Relaxed structures from a DFT study of these cases:
- C on O's site with added H near the interface of amorphous HfO2 on amorphous InGaZnO4
- C on O's site near the interface of amorphous HfO2 on amorphous InGaZnO4

They can include metastable forms and reference structures, such as a clean host or a free molecule. Learned potentials proposed many of the starting structures, and made any amorphous part.

A periodic cell (CGa20HHf40In20O159Zn20, charge +3), relaxed in r2SCAN:
261
Lattice="11 0 0 0 11 0 0 0 26.3517" pbc="T T T"
O 7.883 1.053 0.053
O 5.959 8.365 0.123
In 1.804 9.254 0.059
O 5.128 0.042 0.376
O 3.377 8.008 0.622
Ga 0.799 4.363 0.691
O 4.356 5.269 0.683
In 9.5 2.234 0.904
Zn 5.22 1.893 1.042
O 10.392 5.738 0.971
O 0.156 8.236 1.159
In 1.614 1.076 1.569
Zn 6.91 7.515 1.63
In 4.572 9.475 1.585
O 7.456 9.814 1.571
Zn 3.442 3.946 1.737
O 7.14 5.432 1.763
In 9.516 9.544 1.848
O 0.593 2.872 1.948
Zn 7.363 0.659 2.035
O 1.789 5.337 1.975
O 2.138 10.133 1.991
O 3.448 2.066 2.075
Ga 8.922 5.532 2.336
Ga 0.582 6.783 2.333
O 6.583 2.352 2.379
In 3.613 6.548 2.433
O 8.744 7.511 2.362
O 9.395 0.692 2.588
O 9.182 3.663 2.66
O 5.335 7.74 2.836
Zn 6.205 4.148 3.002
O 1.912 7.677 3.211
O 4.413 4.665 3.457
O 10.457 5.954 3.626
Ga 1.506 9.448 3.617
C 4.912 10.333 3.561
O 6.02 10.906 3.678
In 0.198 3.925 3.753
O 10.553 9.361 3.802
Zn 2.908 2.25 3.94
O 1.372 0.731 4.012
Zn 8.256 2.53 4.004
O 7.747 5.982 4.537
In 9.246 7.576 4.542
H 4.421 10.057 4.512
In 10.338 0.473 4.577
O 1.982 3.783 4.731
In 5.879 7.207 4.792
O 3.729 6.781 4.88
O 7.441 8.658 4.936
O 6.773 3.312 5.002
O 10.213 2.69 5.146
Ga 7.12 10.369 5.173
O 8.309 0.762 5.295
O 2.359 9.508 5.263
O 3.753 1.686 5.543
In 3.658 4.769 5.519
Ga 7.302 4.824 5.917
Zn 5.481 2.123 6.046
Ga 3.074 8.006 6.062
In 2.103 0.514 6.169
O 5.683 5.631 6.291
O 6.046 0.089 6.434
O 0.078 10.67 6.442
O 9.945 7.528 6.496
O 4.857 8.445 6.647
Ga 10.708 3.08 6.918
Zn 0.4 8.756 6.928
Ga 7.825 1.077 7.207
O 1.869 7.457 7.303
O 0.124 4.8 7.391
O 8.373 4.901 7.404
Ga 4.931 10.079 7.537
O 1.024 1.891 7.592
O 3.33 4.551 7.556
Ga 9.79 6.1 7.62
O 6.521 2.329 7.68
O 3.177 10.583 7.739
O 9.279 2.208 7.786
Zn 5.597 6.932 7.754
O 8.532 10.576 8.008
Zn 1.787 5.637 8.095
In 10.469 0.4 8.441
O 7.237 7.285 8.69
O 0.616 9.521 8.851
In 7.826 3.516 8.971
O 5.812 10.422 9.079
Zn 2.038 2.276 9.167
Ga 4.221 4.533 9.268
O 4.546 6.437 9.271
O 10.299 6.694 9.337
In 7.616 9.204 9.284
Ga 2.404 9.958 9.331
Zn 5.517 1.409 9.463
O 3.951 2.675 9.526
O 6.12 4.473 10.037
O 3.71 8.888 10.014
O 2.41 5.414 10.089
Ga 10.913 8.349 10.133
O 2.154 0.469 10.276
O 7.217 1.946 10.254
O 10.123 0.908 10.399
O 9.088 3.978 10.579
In 6.355 6.603 10.577
Ga 3.189 7.137 10.572
O 9.292 9.046 10.627
Ga 9.66 5.71 10.795
O 1.359 2.761 10.935
O 1.441 7.943 11.082
O 6.525 8.774 11.107
Ga 4.965 9.85 11.137
O 5.068 0.687 11.312
In 8.352 0.657 11.377
Zn 0.663 0.604 11.582
In 3.389 1.843 11.583
Ga 1.711 4.417 11.628
O 8.203 6.437 11.625
Zn 6.738 3.308 11.719
O 0.031 5.243 11.913
O 4.565 6.746 11.894
O 3.502 3.929 12.114
In 9.871 3.236 12.457
In 8.581 8.444 12.577
O 0.277 9.942 12.569
O 4.248 9.421 12.795
O 7.923 2.17 12.882
Ga 4.465 5.223 12.894
Ga 1.066 8.328 12.985
O 8.087 10.505 13.036
O 10.757 1.542 13.189
O 6.188 4.52 13.153
O 2.621 0.993 13.313
O 2.023 6.687 13.45
O 10.398 7.48 13.358
Zn 5.516 8.237 13.499
O 1.164 3.897 13.579
Zn 7.762 5.783 13.713
O 7.215 7.61 13.855
O 9.386 4.602 13.983
Zn 10.249 10.705 13.957
Hf 0.229 5.718 14.125
Zn 3.276 10.312 14.155
Hf 1.412 2.104 14.458
Hf 7.413 0.967 14.626
O 4.252 5.502 14.721
O 1.847 8.846 14.749
O 5.643 2.249 15.054
Hf 2.988 7.116 15.273
O 4.703 8.204 15.326
Hf 5.674 4.227 15.384
O 8.951 10.877 15.408
O 0.647 0.302 15.526
O 8.421 2.359 15.718
O 7.338 5.209 15.685
O 6.077 10.828 15.723
O 2.862 2.604 15.831
O 1.639 5.64 15.832
O 0.085 2.785 15.931
O 10.19 6.019 15.904
O 3.336 10.717 16.062
Hf 9.177 4.27 16.185
Hf 4.5 1.257 16.499
Hf 9.986 1.154 16.583
Hf 1.29 9.723 16.701
Hf 5.824 9.045 16.765
O 7.501 8.05 16.935
O 2.385 7.843 17.142
O 10.786 8.261 17.141
O 5.371 4.284 17.323
Hf 0.577 6.405 17.432
Hf 1.739 3.345 17.456
O 10.861 4.337 17.645
O 5.064 7.404 17.906
O 10.435 10.601 17.859
O 5.826 1.463 18.026
O 8.292 4.628 17.966
Hf 6.732 6.114 18.119
Hf 9.024 8.758 18.141
O 3.441 2.269 18.245
O 9.306 2 18.306
O 2.225 10.25 18.352
O 2.093 5.128 18.544
O 5.074 9.916 18.529
O 7.931 10.403 18.588
O 1 1.967 18.653
Hf 3.522 8.486 18.972
Hf 5.189 3.215 19.102
O 8.088 7.186 19.198
Hf 9.784 3.819 19.293
O 10.572 6.104 19.328
Hf 9.611 0.452 19.644
Hf 6.273 0.249 19.721
Hf 2.504 0.845 19.651
O 5.825 5.289 19.69
O 1.65 7.748 19.69
O 9.959 8.841 20.014
O 6.798 2.492 20.149
O 4.511 1.27 20.356
Hf 1.372 5.736 20.352
O 0.43 0.16 20.643
O 8.613 4.812 20.569
O 2.918 9.906 20.622
O 4.099 3.837 20.724
O 0.405 4.011 20.72
O 4.245 7.607 20.65
O 9.6 2.244 20.778
Hf 9.239 6.745 20.895
O 8.068 0.158 20.95
Hf 0.793 9.091 21.017
O 2.212 1.965 21.393
Hf 4.681 5.706 21.519
O 5.928 9.921 21.452
Hf 7.525 3.513 21.698
Hf 0.317 2.257 21.848
O 0.157 6.996 21.771
O 7.846 7.837 21.888
O 2.546 5.905 21.975
Hf 4.093 2.348 22.222
Hf 4.124 9.209 22.196
O 6.502 5.195 22.289
Hf 7.792 9.789 22.412
O 2.051 8.64 22.63
O 10.007 9.499 22.639
O 3.964 0.231 22.788
O 6.129 2.414 22.862
O 8.947 5.696 22.888
O 4.166 4.289 23.14
O 5.043 7.373 23.085
O 8.682 2.911 23.271
Hf 1.512 6.889 23.417
O 0.444 0.85 23.53
O 0.399 3.428 23.503
Hf 7.226 6.704 23.553
O 8.486 0.123 24.035
O 7.166 8.745 24.155
O 3.216 2.204 24.252
Hf 9.638 4.446 24.327
Hf 10.329 10.374 24.341
O 6.114 0.29 24.507
O 3.92 9.28 24.52
Hf 7.269 2.01 24.564
O 0.081 6.016 24.661
Hf 4.109 0.299 24.763
O 2.957 6.261 24.756
O 0.545 8.603 24.867
Hf 1.181 2.106 24.96
O 5.812 5.8 24.951
Hf 3.999 4.266 25.085
Hf 4.557 7.435 25.184
O 8.46 6.395 25.282
O 8.179 3.641 25.63
O 5.522 2.945 25.712
Hf 7.174 10.028 25.785
O 2.347 0.321 25.892
O 10.699 3.394 25.882
Hf 10.11 7.303 25.872
O 9.226 9.288 25.947
O 2.259 3.631 26.097
O 10.966 0.851 26.294
Zn 6.74 4.776 26.336

A periodic cell (CGa20HHf40In20O159Zn20, charge +3), relaxed in r2SCAN:
261
Lattice="11 0 0 0 11 0 0 0 26.3517" pbc="T T T"
O 8.024 1.183 0.061
O 2.861 10.902 0.097
O 5.961 8.497 0.162
In 1.635 9.153 0.182
O 5.529 0.242 0.397
O 4.472 5.688 0.483
O 3.32 8.039 0.61
Ga 0.806 4.417 0.673
Zn 5.108 2.11 0.935
O 10.295 5.617 0.946
In 9.658 2.2 0.976
O 0.113 7.955 1.163
In 4.398 9.767 1.211
O 7.677 9.863 1.558
In 1.661 1.061 1.667
Zn 6.976 7.916 1.736
O 7.107 5.412 1.839
Zn 7.296 0.686 1.938
In 9.729 9.594 1.882
O 0.925 10.164 1.924
O 0.67 2.925 1.981
O 1.831 5.368 1.967
O 3.506 1.983 2.131
In 3.674 6.536 2.247
Ga 8.909 5.553 2.311
O 8.721 7.508 2.418
Ga 0.652 6.747 2.466
O 9.37 0.801 2.65
O 6.238 2.15 2.629
O 9.125 3.643 2.71
Zn 2.88 3.682 2.867
Zn 6.257 4.138 3.048
O 1.995 7.812 3.137
O 5.428 8.117 3.087
C 4.8 9.415 3.271
O 4.461 4.763 3.418
Zn 4.672 1.379 3.638
O 5.677 10.497 3.628
O 10.447 5.944 3.656
Ga 1.353 9.488 3.707
In 0.077 3.895 3.817
O 1.347 0.519 4.029
H 4.045 9.304 4.048
O 10.415 9.275 3.96
Zn 8.282 2.448 4.075
In 10.274 0.404 4.639
O 1.978 3.955 4.572
O 7.708 5.972 4.618
In 9.183 7.571 4.603
O 3.759 6.772 4.9
O 6.783 3.298 5.015
In 5.892 7.17 4.956
Ga 6.92 10.325 5.015
O 8.201 0.681 5.234
O 10.207 2.611 5.194
O 7.419 8.627 5.151
O 3.851 1.795 5.318
O 2.234 9.431 5.373
In 3.648 4.752 5.547
In 2.146 0.603 6.044
Ga 7.301 4.781 5.975
Ga 3.061 7.957 6.099
Zn 5.425 2.175 6.224
O 6.017 0.097 6.414
O 5.661 5.545 6.387
O 9.989 7.491 6.52
O 0.068 10.693 6.474
O 4.83 8.419 6.704
Zn 0.44 8.755 6.888
Ga 10.695 3.035 6.967
Ga 7.787 0.972 7.163
O 0.13 4.754 7.399
O 8.402 4.855 7.434
O 1.881 7.396 7.354
O 1.082 1.899 7.546
Ga 4.925 10.082 7.529
O 3.315 4.463 7.572
Ga 9.813 6.072 7.635
O 6.549 2.286 7.72
O 3.192 10.684 7.687
O 9.261 2.135 7.771
Zn 5.586 6.915 7.808
O 8.525 10.535 8.032
Zn 1.786 5.586 8.127
In 10.465 0.354 8.435
O 7.243 7.233 8.711
O 0.638 9.494 8.836
In 7.858 3.462 8.992
O 5.814 10.397 9.071
Zn 2.056 2.24 9.155
Ga 4.228 4.492 9.29
O 4.536 6.39 9.296
In 7.615 9.158 9.285
Ga 2.421 9.97 9.264
O 10.319 6.664 9.351
Zn 5.537 1.367 9.494
O 3.975 2.634 9.53
O 6.134 4.437 10.047
O 3.703 8.872 9.961
O 2.408 5.38 10.099
Ga 10.935 8.328 10.122
O 2.175 0.444 10.265
O 7.229 1.916 10.281
O 10.145 0.89 10.387
O 9.121 3.949 10.58
In 6.362 6.56 10.6
Ga 3.181 7.121 10.565
O 9.306 9.019 10.622
Ga 9.675 5.687 10.803
O 1.381 2.728 10.928
O 1.449 7.913 11.089
O 6.516 8.741 11.101
Ga 4.952 9.815 11.117
O 5.077 0.648 11.33
In 8.384 0.626 11.379
Zn 0.682 0.588 11.572
In 3.402 1.814 11.582
Ga 1.718 4.382 11.633
O 8.216 6.407 11.634
Zn 6.733 3.278 11.734
O 0.041 5.218 11.923
O 4.561 6.728 11.896
O 3.52 3.903 12.105
In 9.87 3.22 12.469
In 8.597 8.421 12.577
O 0.291 9.931 12.566
O 4.22 9.38 12.769
O 7.935 2.147 12.887
Ga 4.462 5.205 12.898
Ga 1.078 8.317 12.983
O 8.111 10.482 13.037
O 10.773 1.529 13.184
O 6.189 4.507 13.153
O 2.638 0.977 13.318
O 10.411 7.466 13.356
O 2.032 6.675 13.457
Zn 5.51 8.214 13.476
O 1.19 3.884 13.578
Zn 7.765 5.771 13.711
O 7.212 7.597 13.841
O 9.394 4.591 13.987
Zn 10.258 10.693 13.952
Hf 0.242 5.704 14.124
Zn 3.288 10.29 14.149
Hf 1.428 2.091 14.457
Hf 7.424 0.96 14.626
O 4.254 5.488 14.723
O 1.851 8.837 14.748
O 5.652 2.243 15.054
Hf 2.994 7.107 15.275
O 4.706 8.198 15.309
Hf 5.679 4.22 15.387
O 8.964 10.876 15.406
O 0.659 0.3 15.522
O 8.429 2.358 15.711
O 7.341 5.206 15.679
O 6.082 10.826 15.717
O 2.873 2.596 15.834
O 1.645 5.628 15.837
O 0.098 2.789 15.921
O 10.194 6.018 15.897
O 3.352 10.702 16.058
Hf 9.179 4.272 16.182
Hf 4.504 1.253 16.495
Hf 9.999 1.16 16.573
Hf 1.296 9.72 16.696
Hf 5.817 9.045 16.752
O 7.499 8.068 16.918
O 2.387 7.842 17.139
O 10.787 8.265 17.128
O 5.374 4.282 17.325
Hf 0.578 6.409 17.426
Hf 1.74 3.35 17.451
O 10.86 4.34 17.639
O 10.436 10.605 17.849
O 5.06 7.405 17.896
O 5.817 1.461 18.025
O 8.287 4.636 17.963
Hf 6.718 6.114 18.122
Hf 9.023 8.768 18.122
O 9.31 2.011 18.288
O 3.44 2.279 18.252
O 2.227 10.254 18.348
O 2.094 5.133 18.545
O 5.08 9.915 18.529
O 1.003 1.966 18.642
O 7.936 10.414 18.589
Hf 3.524 8.491 18.972
Hf 5.176 3.216 19.11
O 8.082 7.197 19.181
Hf 9.773 3.838 19.282
O 10.566 6.115 19.314
Hf 9.604 0.461 19.623
Hf 2.51 0.848 19.65
Hf 6.269 0.252 19.72
O 5.806 5.294 19.686
O 1.654 7.755 19.68
O 9.968 8.846 19.991
O 6.801 2.492 20.127
Hf 1.367 5.751 20.347
O 4.513 1.274 20.365
O 0.43 0.182 20.626
O 8.617 4.832 20.578
O 4.246 7.604 20.646
O 2.925 9.913 20.619
O 0.407 4.015 20.687
O 9.585 2.257 20.752
O 4.127 3.825 20.767
Hf 9.238 6.78 20.877
O 8.073 0.176 20.952
Hf 0.8 9.107 21.002
O 2.214 1.977 21.391
Hf 4.665 5.712 21.536
O 5.934 9.936 21.459
Hf 7.509 3.519 21.672
Hf 0.305 2.263 21.799
O 0.157 7.015 21.751
O 7.849 7.896 21.854
O 2.541 5.914 21.968
Hf 4.142 9.194 22.207
Hf 4.077 2.334 22.257
O 6.493 5.196 22.266
Hf 7.788 9.829 22.423
O 2.054 8.665 22.627
O 10.051 9.521 22.597
O 3.987 0.228 22.803
O 6.12 2.44 22.856
O 8.94 5.763 22.884
O 5.075 7.377 23.059
O 8.675 2.92 23.246
O 4.095 4.237 23.215
O 0.34 3.497 23.439
Hf 1.5 6.917 23.416
O 0.467 0.902 23.484
Hf 7.206 6.749 23.504
O 8.555 0.112 24.077
O 7.232 8.764 24.178
O 3.144 2.035 24.347
Hf 9.586 4.488 24.313
Hf 10.413 10.379 24.285
O 6.189 0.296 24.438
O 4.036 9.275 24.491
Hf 7.261 2.108 24.565
O 0.07 6.011 24.665
O 2.958 6.333 24.696
Hf 4.208 0.26 24.769
O 5.847 5.827 24.85
O 0.559 8.58 24.85
Hf 1.152 2.281 24.858
Hf 4.01 4.387 25.167
O 8.402 6.419 25.303
Hf 4.583 7.409 25.26
O 8.069 3.776 25.518
O 5.486 2.993 25.658
Hf 7.318 10.1 25.759
O 10.637 3.415 25.883
Hf 10.085 7.27 25.871
O 2.219 3.768 25.994
O 9.355 9.335 25.957
O 0.296 0.926 26.194
Zn 6.861 5.088 26.323

A periodic cell (CGa20HHf40In20O159Zn20, charge +4, net moment 1 μB), relaxed in r2SCAN:
261
Lattice="11 0 0 0 11 0 0 0 26.3517" pbc="T T T"
O 10.982 0.888 0.033
O 5.958 8.374 0.1
O 5.226 0.081 0.393
O 4.754 4.292 0.675
Ga 0.766 4.433 0.664
O 3.414 7.894 0.746
In 9.454 2.236 0.902
Zn 5.098 2.046 0.962
O 10.423 5.795 1.008
O 0.2 8.292 1.124
In 4.547 9.518 1.534
In 1.606 1.099 1.558
O 7.506 9.77 1.562
O 7.203 5.636 1.688
Zn 6.97 7.697 1.7
O 1.894 5.501 1.847
In 9.582 9.619 1.83
Zn 7.229 0.642 1.907
Zn 3.235 4.016 1.916
O 2.204 10.134 1.946
O 0.636 2.982 1.957
O 3.41 2.078 2.114
O 6.539 2.408 2.316
Zn 5.953 4.298 2.339
Ga 0.55 6.834 2.315
O 8.826 7.583 2.467
O 9.309 0.76 2.575
Ga 8.855 5.591 2.565
O 9.142 3.701 2.68
In 3.497 6.753 2.726
O 5.356 7.815 2.896
O 4.451 4.876 3.407
O 1.754 7.752 3.363
C 4.967 10.291 3.531
Ga 1.502 9.588 3.633
O 10.505 5.956 3.666
O 6.072 10.879 3.663
Zn 7.913 2.628 3.76
In 0.169 3.922 3.785
O 10.539 9.473 3.818
O 1.346 0.69 3.971
Zn 2.897 2.173 3.967
O 7.857 5.922 4.486
H 4.491 9.972 4.475
In 10.281 0.562 4.576
O 2.084 3.865 4.555
In 9.327 7.661 4.579
In 5.944 7.162 4.78
O 3.732 6.823 4.948
O 7.458 8.616 5.034
O 10.35 2.673 5.221
O 6.832 3.158 5.229
Ga 7.114 10.338 5.196
O 2.425 9.576 5.273
O 8.305 0.708 5.352
In 3.714 4.762 5.503
O 3.686 1.752 5.636
Ga 7.359 4.772 5.876
Zn 5.444 2.081 6.129
Ga 3.082 8.069 6.111
In 2.081 0.515 6.224
O 5.748 5.63 6.254
O 6.01 0.063 6.445
O 9.956 7.547 6.543
O 0.076 10.687 6.462
O 4.857 8.435 6.727
Ga 10.718 3.093 6.98
Zn 0.398 8.782 6.963
Ga 7.831 1.089 7.189
O 1.876 7.504 7.346
O 0.141 4.816 7.435
O 8.377 4.902 7.414
O 3.378 4.591 7.554
Ga 9.786 6.102 7.645
Ga 4.927 10.073 7.577
O 1.019 1.891 7.658
O 6.475 2.238 7.808
O 9.26 2.226 7.813
Zn 5.615 6.9 7.756
O 3.182 10.605 7.794
Zn 1.813 5.662 8.078
O 8.51 10.6 8.063
In 10.453 0.406 8.455
O 7.254 7.266 8.704
O 0.605 9.537 8.892
In 7.824 3.508 8.984
O 5.798 10.406 9.148
Zn 2.039 2.265 9.21
Ga 4.229 4.536 9.284
O 4.572 6.442 9.31
In 7.65 9.176 9.293
O 10.285 6.702 9.367
Ga 2.386 9.967 9.36
Zn 5.543 1.44 9.478
O 3.956 2.673 9.56
O 6.125 4.469 10.043
O 3.691 8.886 10.035
O 2.423 5.422 10.095
Ga 10.915 8.345 10.158
O 2.174 0.466 10.335
O 7.209 1.95 10.329
O 10.14 0.932 10.415
O 9.054 3.981 10.619
In 6.378 6.582 10.585
Ga 3.191 7.135 10.579
O 9.297 9.056 10.654
Ga 9.653 5.708 10.817
O 1.376 2.775 10.965
Ga 5.017 9.853 11.008
O 1.444 7.937 11.108
O 6.528 8.738 11.125
O 5.071 0.692 11.323
In 8.39 0.658 11.411
Zn 0.665 0.575 11.603
In 3.381 1.87 11.617
Ga 1.716 4.439 11.643
O 8.209 6.449 11.659
Zn 6.79 3.334 11.758
O 0.031 5.246 11.924
O 4.57 6.817 11.954
O 3.517 3.965 12.117
In 9.898 3.235 12.477
In 8.614 8.453 12.611
O 0.244 9.916 12.58
O 4.391 9.604 12.784
O 7.955 2.171 12.915
Ga 4.473 5.252 12.912
Ga 1.052 8.31 13.004
O 8.064 10.496 13.046
O 10.767 1.521 13.188
O 6.201 4.556 13.152
O 2.634 0.981 13.328
O 10.397 7.466 13.397
Zn 5.541 8.261 13.409
O 2.024 6.668 13.47
O 1.161 3.886 13.579
Zn 7.777 5.804 13.745
O 7.213 7.633 13.878
O 9.385 4.599 13.998
Zn 10.27 10.7 13.994
Hf 0.227 5.699 14.154
Zn 3.26 10.296 14.174
Hf 1.41 2.096 14.465
Hf 7.422 0.958 14.635
O 4.254 5.485 14.739
O 1.875 8.849 14.724
O 5.647 2.239 15.025
O 4.705 8.213 15.206
Hf 2.991 7.087 15.283
Hf 5.689 4.212 15.373
O 8.964 10.875 15.421
O 0.66 0.297 15.533
O 8.416 2.354 15.738
O 7.337 5.223 15.705
O 6.074 10.817 15.706
O 2.863 2.602 15.815
O 1.636 5.615 15.847
O 0.077 2.789 15.915
O 10.186 6.01 15.921
O 3.354 10.688 16.077
Hf 9.179 4.256 16.202
Hf 4.493 1.255 16.474
Hf 9.995 1.157 16.603
Hf 5.8 9.035 16.725
Hf 1.276 9.707 16.713
O 7.478 8.053 16.922
O 2.373 7.836 17.125
O 10.78 8.25 17.132
O 5.36 4.255 17.298
Hf 1.739 3.349 17.443
Hf 0.573 6.394 17.456
O 10.853 4.322 17.649
O 5.018 7.377 17.812
O 10.433 10.586 17.861
O 5.803 1.434 17.996
O 8.283 4.62 17.973
Hf 6.747 6.099 18.086
Hf 9.014 8.754 18.127
O 3.43 2.264 18.225
O 9.303 1.996 18.311
O 2.219 10.22 18.351
O 2.084 5.123 18.547
O 5.084 9.872 18.516
O 0.992 1.932 18.59
O 7.93 10.401 18.579
Hf 3.513 8.462 18.971
Hf 5.18 3.2 19.07
O 8.082 7.172 19.172
Hf 9.783 3.818 19.311
O 10.565 6.08 19.337
Hf 9.591 0.442 19.647
Hf 2.484 0.839 19.62
Hf 6.26 0.236 19.699
O 5.825 5.274 19.657
O 1.642 7.726 19.681
O 9.958 8.796 19.991
O 6.805 2.479 20.076
O 4.493 1.259 20.328
Hf 1.367 5.719 20.371
O 0.411 0.141 20.631
O 8.616 4.818 20.582
O 4.244 7.583 20.632
O 2.901 9.902 20.619
O 4.072 3.843 20.676
O 0.411 3.979 20.711
O 9.592 2.226 20.774
O 8.048 0.126 20.948
Hf 9.229 6.77 20.897
Hf 0.768 9.071 21.024
O 2.189 1.948 21.35
O 5.87 9.935 21.428
Hf 4.673 5.684 21.478
Hf 7.483 3.504 21.65
O 0.17 6.964 21.775
Hf 0.301 2.228 21.852
O 7.792 7.857 21.853
O 2.556 5.876 21.992
Hf 4.063 2.351 22.178
Hf 4.06 9.262 22.211
O 6.489 5.212 22.266
Hf 7.663 9.809 22.431
O 2.057 8.612 22.63
O 10.059 9.439 22.584
O 6.126 2.314 22.73
O 3.939 0.238 22.846
O 8.95 5.75 22.887
O 4.234 4.26 23.099
O 5.012 7.499 23.121
O 8.637 2.924 23.211
Hf 1.525 6.854 23.443
O 0.436 0.834 23.543
O 0.325 3.415 23.494
Hf 7.234 6.703 23.531
O 8.542 0.126 23.963
O 3.073 2.271 24.138
O 7.313 8.654 24.182
O 6.171 0.024 24.334
Hf 9.601 4.417 24.296
Hf 10.347 10.305 24.267
Hf 7.243 1.888 24.463
O 0.079 5.986 24.657
Hf 4.19 0.494 24.809
O 2.987 6.21 24.811
O 3.761 9.351 24.752
O 0.59 8.555 24.855
Hf 1.134 2.119 24.98
Hf 3.99 4.138 25.049
O 5.764 5.819 24.975
Hf 4.537 7.485 25.16
O 5.316 2.375 25.322
O 8.476 6.31 25.301
O 8.053 3.561 25.552
Hf 7.214 9.965 25.768
O 2.387 0.445 25.893
O 10.611 3.429 25.899
Hf 10.146 7.294 25.881
O 9.266 9.272 25.921
O 2.19 3.684 26.034
Zn 7.032 5.053 26.212
O 7.881 0.995 26.34
In 1.939 9.271 26.312
